First-principles data

## tetragonal AsInS4 (No. 82)
r2SCAN results
formation enthalpy: -0.3 eV/atom

## monoclinic Bi2Sb2Se3Te3 (No. 6)
r2SCAN results
formation enthalpy: 0.0 eV/atom

## orthorhombic intermetallic Mn5Ni (No. 47)
r2SCAN results
remark: doubtful: a missing or small moment may come from starting with too little spin, or none
formation enthalpy: 0.5 eV/atom

## YNi2Sb (P63/mmc)
HSE06 results
remark: doubtful: it includes the strain energy of another functional's geometry
formation enthalpy: -0.7 eV/atom

## monoclinic Cd2Hg8S5SeTe4 (No. 8)
PBEsol results
formation enthalpy: -0.2 eV/atom

## orthorhombic Al5As5GaSb (No. 25)
HSE06 results
formation enthalpy: -0.5 eV/atom

## tetragonal Hg2Pb3S4Se (No. 119)
MACE-MPA-0 (machine-learned potential) results
formation enthalpy: -0.2 eV/atom

## TiWGe (P4/nmm)
PBEsol results
formation enthalpy: -0.3 eV/atom

## triclinic C26H12S8 (No. 2)
mBEEF results
remark: doubtful: it includes the strain energy of another functional's geometry
formation enthalpy: 0.1 eV/atom

## tetragonal B2C2Lu (No. 127)
PET-MAD-S 1.6 (machine-learned potential) results
formation enthalpy: -0.5 eV/atom

## tetragonal intermetallic MgScGa6 (No. 123)
LAK results
remark: doubtful: it includes the strain energy of another functional's geometry
formation enthalpy: -0.2 eV/atom

## NbHfB2 (Amm2)
MACE-MPA-0 (machine-learned potential) results
formation enthalpy: -0.8 eV/atom

## rhombohedral zirconium chromium selenide (Zr3CrSe6) (No. 148)
PBEsol results
formation enthalpy: -1.2 eV/atom

## Sc3Pd2Cu (P-3m1)
HSE06 results
formation enthalpy: -0.8 eV/atom

## Ca5S4Se (C2/m)
SevenNet-l3i5 (machine-learned potential) results
formation enthalpy: -2.1 eV/atom

## NaAlTe2 (I-42d)
PET-OMat-S (machine-learned potential) results
remark: doubtful: it relaxed to a cell whose proportions differ from the given one's by over 8%
formation enthalpy: -0.7 eV/atom

## trigonal chromium iron cobalt nitride (Cr2FeCo9N3) (No. 164)
PBEsol results
formation enthalpy: 0.0 eV/atom

## rhombohedral intermetallic TiNb2Mo4 (No. 160)
PBEsol results
formation enthalpy: 0.3 eV/atom

## Zn2SSe (I-42d)
PBEsol results
formation enthalpy: -0.7 eV/atom

## MgGaAlSe2TeS (P1)
LDA results
remark: doubtful: it includes the strain energy of another functional's geometry
formation enthalpy: -0.8 eV/atom

## trigonal Cd3S6Te2Zn5 (No. 156)
r²SCAN+rVV10+SOC results
formation enthalpy: -0.8 eV/atom

## monoclinic Ge2Te5 (No. 12)
PBEsol results
formation enthalpy: 0.0 eV/atom

## trigonal intermetallic Y3PtZn2 (No. 164)
HSE06 results
remark: doubtful: it includes the strain energy of another functional's geometry
formation enthalpy: -0.7 eV/atom

## SrCaTi2O6 (Pmn21)
SevenNet-0 (machine-learned potential) results
formation enthalpy: -3.2 eV/atom